Calculated properties

Task: estimate the PBE0@PBE result for rock-salt PbTe (space group Fm-3m).
Answer: computed min. direct gap 1.701 eV
Measurements on it find a smallest direct gap of 0.32 eV (rocksalt, 300 K, direct).

Task: estimate the HSE06 hybrid DFT result for the (10-10) surface of Zr6CuTe2 (space group P-62m) (19.7 Å film).
Answer: computed E_gap 0.00 eV

Q: What does HSE06 hybrid DFT give for a (100)-oriented tetragonal NbO4Sr2 surface (space group I4/mmm) (film thickness 10.0 Å)?
A: The computed E_gap is 0.00 eV.

Q: What does rSCAN give for tetragonal Ga2Pd7Sc (space group I4/mmm)?
A: The mean density of states in a window of roughly ±0.4 eV centred on EF is 0.220 states/eV per atom.

Task: estimate the r2SCAN meta-GGA result for monoclinic AgAl3Cu12 (space group C2/m).
Answer: E_f -0.12 eV/atom

Task: estimate the r2SCAN meta-GGA result for monoclinic NbRb6Se6TaTe2 (space group Cm).
Answer: electron effective mass 1.15 m₀

Task: estimate the GGA-PBEsol result for a (100)-oriented tetragonal CaO8V2Zr surface (space group I-4m2) (film thickness 3.5 Å).
Answer: surface energy 0.62 J/m²

Task: estimate the GGA-PBEsol result for a tungsten-on-molybdenum substitution in monoclinic MoTa2 (space group C2/m) (1/12 substitution).
Answer: energy of substitution 0.17 eV

Q: What does r2SCAN meta-GGA give for a neutral vacant nitrogen site (next to 3 In and 1 Sc) in rhombohedral GaIn3N5Sc (space group R3m) (cell size N_atoms = 30) (remark: doubtful: the moment doesn't fit the electron count, so bands are partly filled on this k-mesh)?
A: The total spin moment per cell is 0.875 Bohr magnetons and the maximum site-projected spin moment is 0.081 Bohr magnetons.

Q: What does PBEsol+DMFT give for a hafnium-on-niobium substitution in cubic BaNbO3 (1/8 substitution)?
A: The maximum PM-phase persistent d-shell moment is 0.261 Bohr magnetons and the largest unscreened (instantaneous) d-shell local moment is 1.506 Bohr magnetons.

Q: What does HISS give for a sheet of HfSe2?
A: The electron affinity is 4.79 eV.

Task: estimate the PET-OMat-S (machine-learned potential) result for the (010) surface of HgZn4S3Te2 (space group Cm) (4.1 Å film).
Answer: surface energy 0.15 J/m²